{"formula": "In2MoN4", "sg": "Fd-3m", "case": "temperature: 300, grain: 20", "xc": "r2SCAN+rVV10", "lattice thermal conductivity in its best direction at 300 K by the Boltzmann equation in r2SCAN [W/(m K)]": 17.54, "mean lattice thermal conductivity with one isotope of each element at 300 K by the Boltzmann equation in r2SCAN [W/(m K)]": 17.67, "share of the heat-carrying phonons' scattering that is by four-phonon collisions at 300 K by the Boltzmann equation in r2SCAN [%]": 5.8, "free path beyond which half of the heat is carried at 300 K by the Boltzmann equation in r2SCAN [nm]": 161.8, "lattice thermal conductivity along a at 300 K by the Boltzmann equation in r2SCAN [W/(m K)]": 17.54, "lattice thermal conductivity along b at 300 K by the Boltzmann equation in r2SCAN [W/(m K)]": 17.54}